First-principles data

We ran r2SCAN on AsCs<sub>2</sub>LiO<sub>4</sub> (Cmc2<sub>1</sub>, No. 36) and found that its formation energy is -1.9 eV/atom.

We ran r2SCAN on rock-salt CHf (without spin polarization) and found that its formation energy is -1.1 eV/atom. As measured, CHf (cubic, Fm-3m) has a formation enthalpy of -218.8 kJ/mol (298 K).

When AsSb<sub>3</sub>Te<sub>6</sub> (P2<sub>1</sub>/m, No. 11) is calculated with r²SCAN+D4, the formation energy is -0.1 eV/atom.

When Na3Fe5O9 (C2/c) is calculated with HSE06, the formation energy is -1.8 eV/atom.

We ran r2SCAN on ErRhSn (P-62m) (no spin) and found that its formation energy is -1.0 eV/atom.

When LiGdZn2Ge2 (#164) is calculated with r2SCAN, the formation energy is -0.5 eV/atom.

When As<sub>2</sub>LiNaS<sub>4</sub> (P1, No. 1) is calculated with r2SCAN, the formation energy is -0.7 eV/atom.

When Al<sub>5</sub>PtY (P4/mmm, No. 123) is calculated with r2SCAN, the formation energy is -0.7 eV/atom.

When Zn8Ta15WN32 (Cm) is calculated with r2SCAN, the formation energy is -1.0 eV/atom.

We ran r2SCAN on CrNb<sub>8</sub>O<sub>32</sub>Pr<sub>7</sub> (C2, No. 5) and found that its formation energy is -3.3 eV/atom.

When La<sub>4</sub>SiTe<sub>3</sub> (I4/mmm, No. 139) is calculated with r²SCAN+rVV10, the formation energy is -1.6 eV/atom.

When Ag8Zn16InGa7S32 (I-42m) is calculated with r²SCANh, the formation energy is -0.8 eV/atom.

We ran r2SCAN on FePt5 (Cmmm) and found that its formation energy is -0.2 eV/atom.

We ran HSE06 on orthorhombic LiMgN and found that its formation energy is -0.7 eV/atom.

We ran HSEsol on T2-MgAl2C2 (P-3m1) and found that its formation energy is -0.1 eV/atom.

We ran r2SCAN on Np2IrZnGe2 (Pmc21) and found that its formation energy is -0.6 eV/atom.